Calculated properties

second intermediate in the aqueous cleavage of the Ge-Ge bond of GeH(GeH3)F-GeH3 (a cluster model of germanium) by F⁻, 3 further explicit waters, etchant at 1 mol/L, associative path; at this point: with the bond broken and a new group on the center
functional: ωB97M-V/SMD//B3LYP-D4
remark: a structure keeps a stray imaginary mode
IAO atomic charge at the Ge centre: 1.11 e
IAO charge on the leaving Ge: -0.39 e
Wiberg bond order of the new Ge–O bond: 0.30

the third transition state in the aqueous cleavage of the Ge-Sn bond of GeF3-SnH3 (a cluster model of GeSn) by water, 3 further explicit waters, in pure water, associative path; at this point: H transfer
functional: ωB97M-V/SMD//B3LYP-D4
IAO atomic charge at the Ge centre: 1.89 e
IAO charge on the leaving Sn: -0.01 e

second transition state in the aqueous cleavage of the Ge-Ge bond of Ge(GeH3)2(OH)-GeH3 (a cluster model of germanium) by HF, 3 further explicit waters, etchant at 1 mol/L, direct path with no adduct; at this point: H transfer
functional: ωB97M-V/SMD//B3LYP-D4
IAO atomic charge at the Ge centre: 0.95 e
IAO charge on the leaving Ge: -0.20 e

second intermediate in the aqueous cleavage of the Ge-Ge bond of GeH(OH)2-GeH3 (a cluster model of germanium) by HF, 3 further explicit waters, etchant at 1 mol/L, associative path; at this point: with the bond broken and a new group on the center
functional: ωB97M-V/SMD//B3LYP-D4
IAO atomic charge at the Ge centre: 1.57 e
IAO charge on the leaving Ge: -0.32 e
Wiberg bond order of the new Ge–F bond: 0.61

third intermediate in the aqueous cleavage of the Ge-Sn bond of Ge(OH)3-SnH3 (a cluster model of GeSn) by F⁻, 3 further explicit waters, etchant at 1 mol/L, associative path; at this point: with the bond broken and a new group on the center
functional: ωB97M-V/SMD//B3LYP-D4
IAO atomic charge at the Ge centre: 1.77 e
IAO charge on the leaving Sn: -0.19 e
Wiberg bond order of the new Ge–F bond: 0.50

second transition state in the aqueous cleavage of the Ge-Ge bond of GeH2(GeH3)-GeH3 (a cluster model of germanium) by water (helped by F⁻), 3 further explicit waters, etchant at 1 mol/L, direct path with no adduct; at this point: 2 H transfers
functional: ωB97M-V/SMD//B3LYP-D4
IAO atomic charge at the Ge centre: 0.68 e
IAO charge on the leaving Ge: -0.18 e

second transition state in the aqueous cleavage of the Ge-Ge bond of Ge(SiH3)2(OH)-GeH3 (a cluster model of SiGe) by HF2⁻, 3 further explicit waters, etchant at 1 mol/L, direct path with no adduct; at this point: Ge-F forms and 2 H transfers
functional: ωB97M-V/SMD//B3LYP-D4
IAO atomic charge at the Ge centre: 0.90 e
IAO charge on the leaving Ge: -0.38 e
Ge-F WBO (bond being formed): 0.16

the third transition state in the aqueous cleavage of the Ge-Si bond of Ge(SiH3)2(OH)-SiH3 (a cluster model of SiGe) by F⁻, 3 further explicit waters, etchant at 1 mol/L, associative path; at this point: H transfer
functional: ωB97M-V/SMD//B3LYP-D4
IAO atomic charge at the Ge centre: 0.87 e
IAO charge on the leaving Si: -0.01 e

third transition state in the aqueous cleavage of the Ge-Ge bond of Ge(OH)3-GeH3 (a cluster model of germanium) by HF2⁻, 3 further explicit waters, etchant at 1 mol/L, associative path; at this point: H transfer
functional: ωB97M-V/SMD//B3LYP-D4
IAO atomic charge at the Ge centre: 1.83 e
IAO charge on the leaving Ge: -0.14 e

fourth transition state in the aqueous cleavage of the Ge-Ge bond of GeF3-GeH3 (a cluster model of germanium) by F⁻, 3 further explicit waters, etchant at 1 mol/L, associative path; at this point: 2 H transfers
functional: ωB97M-V/SMD//B3LYP-D4
IAO atomic charge at the Ge centre: 1.93 e
IAO charge on the leaving Ge: -0.32 e

second transition state in the aqueous cleavage of the Ge-Ge bond of GeH2(GeH3)-GeH3 (a cluster model of germanium) by water (helped by ethylenediamine), 3 further explicit waters, etchant at 1 mol/L, direct path with no adduct; at this point: H transfer
functional: ωB97M-V/SMD//B3LYP-D4
IAO atomic charge at the Ge centre: 0.66 e
IAO charge on the leaving Ge: -0.04 e

the third transition state in the aqueous cleavage of the Ge-Si bond of Ge(OSiH3)(SiH3)2-SiH3 (a cluster model of SiGe under its native oxide) by F⁻, 3 further explicit waters, etchant at 1 mol/L, associative path; at this point: H transfer
functional: ωB97M-V/SMD//B3LYP-D4
IAO atomic charge at the Ge centre: 0.86 e
IAO charge on the leaving Si: -0.07 e

fourth intermediate in the aqueous oxidation of the Ge-Si bond of Ge(OH)2F-SiH3 (a cluster model of SiGe) by HO2⁻, 3 further explicit waters, etchant at 1 mol/L, multistep oxidation; at this point: with the bond broken and nothing in its place
functional: ωB97M-V/SMD//B3LYP-D4
IAO atomic charge at the Ge centre: 0.92 e
IAO charge on the leaving Si: 1.04 e

second transition state in the aqueous cleavage of the Ge-Si bond of GeH-Si at a corner of a ten-atom cage cut from silicon and capped with H, as on a (111) face, with Si elsewhere (a cluster model of SiGe) by water, 3 further explicit waters, in pure water, direct path with no adduct; at this point: H transfer
functional: ωB97M-V/SMD//B3LYP-D4
IAO atomic charge at the Ge centre: 0.45 e
IAO charge on the leaving Si: -0.17 e

seventh transition state in the aqueous cleavage of the Ge-O bond of GeCl3-OGeH3 (a cluster model of GeO2) by H2O2 (keeping its O-O bond), 3 further explicit waters, etchant at 1 mol/L, associative path; at this point: Ge-O breaks
functional: ωB97M-V/SMD//B3LYP-D4
IAO atomic charge at the Ge centre: 1.24 e
IAO charge on the leaving O: -0.83 e

third transition state in the aqueous cleavage of the Ge-Ge bond of GeH(OH)2-GeH3 (a cluster model of germanium) by OH⁻, 3 further explicit waters, etchant at 1 mol/L, associative path; at this point: H transfer
functional: ωB97M-V/SMD//B3LYP-D4
IAO atomic charge at the Ge centre: 1.44 e
IAO charge on the leaving Ge: -0.06 e

the second transition state in the aqueous cleavage of the Ge-Ge bond of GeH(SiH3)2-GeH3 (a cluster model of SiGe) by F⁻, 3 further explicit waters, etchant at 1 mol/L, direct path with no adduct; at this point: H transfer
functional: ωB97M-V/SMD//B3LYP-D4
IAO atomic charge at the Ge centre: 0.49 e
IAO charge on the leaving Ge: -0.11 e

the third transition state in the aqueous cleavage of the Ge-Si bond of Ge(OSiH3)(SiH3)2-SiH3 (a cluster model of SiGe under its native oxide) by OH⁻, 3 further explicit waters, etchant at 1 mol/L, associative path; at this point: H transfer
functional: ωB97M-V/SMD//B3LYP-D4
IAO atomic charge at the Ge centre: 0.82 e
IAO charge on the leaving Si: 0.00 e

the third transition state in the aqueous cleavage of the Ge-Ge bond of Ge(GeH3)(OH)2-GeH3 (a cluster model of germanium) by H2F3⁻, 3 further explicit waters, etchant at 1 mol/L, associative path; at this point: 2 H transfers
functional: ωB97M-V/SMD//B3LYP-D4
IAO atomic charge at the Ge centre: 1.38 e
IAO charge on the leaving Ge: -0.15 e

second intermediate in the aqueous cleavage of the Ge-Ge bond of Ge(OH)3-GeH3 (a cluster model of germanium) by HF2⁻, 3 further explicit waters, etchant at 1 mol/L, associative path; at this point: with the bond broken and a new group on the center
functional: ωB97M-V/SMD//B3LYP-D4
IAO atomic charge at the Ge centre: 1.84 e
IAO charge on the leaving Ge: -0.33 e
Wiberg bond order of the new Ge–F bond: 0.63

second transition state in the aqueous cleavage of the Ge-Ge bond of GeH(GeH3)(OH)-GeH3 (a cluster model of germanium) by F⁻, 3 further explicit waters, etchant at 1 mol/L, direct path with no adduct; at this point: H transfer
functional: ωB97M-V/SMD//B3LYP-D4
IAO atomic charge at the Ge centre: 1.07 e
IAO charge on the leaving Ge: -0.08 e

the second intermediate in the aqueous oxidation of the Ge-Si bond of Ge(OH)2F-SiH3 (a cluster model of SiGe) by H2O2, 3 further explicit waters, etchant at 1 mol/L, multistep oxidation; at this point: with the bond broken and nothing in its place
functional: ωB97M-V/SMD//B3LYP-D4
IAO atomic charge at the Ge centre: 0.89 e
IAO charge on the leaving Si: 1.03 e

third transition state in the aqueous cleavage of the Ge-Ge bond of GeH(OH)2-GeH3 (a cluster model of germanium) by HF2⁻, 3 further explicit waters, etchant at 1 mol/L, associative path; at this point: 2 H transfers
functional: ωB97M-V/SMD//B3LYP-D4
IAO atomic charge at the Ge centre: 1.54 e
IAO charge on the leaving Ge: -0.17 e

the third intermediate in the aqueous cleavage of the Ge-Ge bond of Ge(OH)2-Ge on an edge of a ten-atom cage cut from germanium and capped with H, as on a (100) face (a cluster model of germanium) by HF, 3 further explicit waters, etchant at 1 mol/L, associative path; at this point: with the bond broken and a new group on the center
functional: ωB97M-V/SMD//B3LYP-D4
IAO atomic charge at the Ge centre: 1.38 e
IAO charge on the leaving Ge: -0.40 e
Wiberg bond order of the new Ge–F bond: 0.64

second intermediate species formed when an aqueous HF₂⁻ ion breaks the germanium–silicon bond of the SiGe model compound Ge(SiH₃)(OH)₂-SiH₃, 3 further explicit waters, etchant at 1 mol/L, associative path; at this point: with the bond broken and a new group on the center
functional: ωB97M-V/SMD//B3LYP-D4
IAO atomic charge at the Ge centre: 1.35 e
IAO charge on the leaving Si: -0.27 e
Wiberg bond order of the new Ge–F bond: 0.61

third transition state in the aqueous oxidation of the Ge-Si bond of Ge(SiH3)3-SiH3 (a cluster model of SiGe) by HO2⁻, 3 further explicit waters, etchant at 1 mol/L, multistep oxidation; at this point: Ge-O forms and O-O breaks
functional: ωB97M-V/SMD//B3LYP-D4
IAO atomic charge at the Ge centre: -0.57 e
IAO charge on the leaving Si: 1.03 e
Ge-O WBO (bond being formed): 0.11

the intermediate in the aqueous cleavage of the Ge-Ge bond of GeH(SiH3)2-GeH3 (a cluster model of SiGe) by F⁻, 3 further explicit waters, etchant at 1 mol/L, direct path with no adduct; at this point: with the bond broken and a new group on the center
functional: ωB97M-V/SMD//B3LYP-D4
IAO atomic charge at the Ge centre: 0.51 e
IAO charge on the leaving Ge: -0.38 e

second intermediate in the aqueous cleavage of the Ge-Ge bond of GeH3-GeH3 (a cluster model of germanium) by F⁻, 3 further explicit waters, etchant at 1 mol/L, direct path with no adduct; at this point: with the bond broken and a new group on the center
functional: ωB97M-V/SMD//B3LYP-D4
IAO atomic charge at the Ge centre: 0.86 e
IAO charge on the leaving Ge: -0.40 e

intermediate in the aqueous cleavage of the Ge-Si bond of Ge(SiH3)(OH)2-SiH3 (a cluster model of SiGe) by water (helped by H3PO4), 3 further explicit waters, etchant at 1 mol/L, direct path with no adduct; at this point: with the bond broken and a new group on the center
functional: ωB97M-V/SMD//B3LYP-D4
IAO atomic charge at the Ge centre: 1.33 e
IAO charge on the leaving Si: -0.25 e

the second intermediate in the aqueous cleavage of the Ge-Si bond of Ge(SiH3)(OH)2-SiH3 (a cluster model of SiGe) by F⁻, 2 further explicit waters, etchant at 1 mol/L, associative path; at this point: with the bond broken and a new group on the center
functional: ωB97M-V/SMD//B3LYP-D4
IAO atomic charge at the Ge centre: 1.35 e
IAO charge on the leaving Si: -0.28 e
Wiberg bond order of the new Ge–F bond: 0.57

the second transition state in the aqueous cleavage of the Ge-Si bond of GeH2(SiH3)-SiH3 (a cluster model of SiGe) by OH⁻, 3 further explicit waters, etchant at 1 mol/L, direct path with no adduct; at this point: H transfer
functional: ωB97M-V/SMD//B3LYP-D4
IAO atomic charge at the Ge centre: 0.63 e
IAO charge on the leaving Si: 0.03 e

third transition state in the aqueous oxidation of the Ge-Si bond of Ge(GeH3)(SiH3)(OH)-SiH3 (a cluster model of SiGe) by HO2⁻, 3 further explicit waters, etchant at 1 mol/L, multistep oxidation; at this point: Ge-O forms and O-O breaks
functional: ωB97M-V/SMD//B3LYP-D4
IAO atomic charge at the Ge centre: 0.02 e
IAO charge on the leaving Si: 1.01 e
Ge-O WBO (bond being formed): 0.12